We ran HSE06 hybrid DFT on LaLuH4 (space group P4/mmm) (1 + 1 superlattice) and found that its calculated band gap is 0.00 eV.
We ran HSE06 hybrid DFT on GaN (gallium(III) nitride) (space group P4₂/mnm, #136) (at 12 gigapascals) and found that its calculated band gap is 3.58 eV. In experiments on GaN (P63mc) at ambient pressure, the band gap is 3.45 eV (298 K, direct).
When Hf₂Ge₂SeS (space group P4mm, #99) is calculated with N12, the calculated band gap is 0.00 eV.
When ZnSiN2 (space group R3m) is calculated with HSE06 hybrid DFT, the calculated band gap is 2.06 eV.
We ran HSE12 on δ-AuSn (space group P6₃/mmc, #194) (uniaxial strain ε = -1% along [0001]) and found that its calculated band gap is 0.00 eV. As measured, unstrained AuSn (B8_1, P63/mmc) has a band gap of 0 eV (a metal, no gap).
When AgCuF₆ (space group P312, #149) (under +3.6% shear between [112̄0] and [11̄00]) is calculated with HSE06 hybrid DFT, the calculated band gap is 2.24 eV.
We ran PBE0 on ScInGaN₃ (space group P3m1, #156) and found that its calculated band gap is 3.51 eV.
We ran r2SCAN meta-GGA on Sr₂CdO₃ (space group I4/mmm, #139) (at 16 gigapascals) and found that its calculated band gap is 2.44 eV.
We ran HSE06@PBE on antiperovskite Li3OBr (space group Pm-3m) and found that its calculated band gap is 5.99 eV.
When Ni₃SbSn₂ (space group P6/mmm, #191) is calculated with r2SCAN meta-GGA, the calculated band gap is 0.00 eV.
When cinnabar (HgS) (space group P3221) (+1.5% uniaxial strain along [0001], other dimensions held) is calculated with SCAN+rVV10, the calculated band gap is 1.81 eV. As measured, unstrained HgS (hexagonal, P3121) has a band gap of 2.0 eV (300 K).
When Ge₅SnS₅Te (space group P3m1, #156) is calculated with vdW-DF-cx, the calculated band gap is 0.00 eV.
When CdSnSiO₅ (space group C2/c, #15) (at 8 gigapascals) is calculated with r²SCAN+D3(BJ)-ATM, the calculated band gap is 3.45 eV.
We ran GLLB-SC on SnGeSi₄ (space group I4̄m2, #119) (under +3.6% shear between [110] and [001]) and found that its calculated band gap is 0.48 eV.
When BAl₃P₃As (space group Pm, #6) is calculated with GW (G0W0 from HSE06), the calculated band gap is 1.74 eV.
When weberite-type La₃TaO₇ is calculated with N12, the calculated band gap is 3.50 eV. When La3TaO7 (Cmcm) is measured, the band gap is 4.6 eV (orthorhombic weberite).
When TiZn2Si (space group P4/mmm) (+2% biaxial strain in the (001) plane, other dimensions held) is calculated with DFT (PBEsol), the calculated band gap is 0.00 eV.
We ran DFT-LDA on In₅B₂Sb₇ (space group I4̄m2, #119) and found that its calculated band gap is 0.00 eV.
When CaHgO₂ (space group P6₃/mmc, #194) is calculated with HSE06 hybrid DFT, the calculated band gap is 3.72 eV.
When AlB₂N₃ (space group P3m1, #156) (at 4.5 gigapascals) is calculated with r²SCAN0, the calculated band gap is 5.51 eV.
We ran DFT (PBEsol) on Sn5GeSi3C3 (space group P31m) and found that its calculated band gap is 0.00 eV.
We ran HSE06 hybrid DFT on InGa3AsSb3 (space group Pm) and found that its calculated band gap is 0.00 eV.
When Mg2HgZnSe4 (space group P3m1) (on the lattice of Mg2HgZnS4) is calculated with DD-PBE0, the calculated band gap is 2.07 eV.
When MgCd₂PbSSe₃ (space group Pm, #6) is calculated with B3PW91, the calculated band gap is 1.54 eV.